Y5Si3 deposited on Si(100), with Se segregation; r²SCAN; interfacial energy σ -0.34 J m-2